Simulation summary

Task: estimate the the study of adsorption in HSE06+D4 (starting from r²SCAN+rVV10's structures) result for the (1-11) surface of CuC3H6S3I [P-1].
Answer: CO adsorption energy (HSE06+D4) -0.53 eV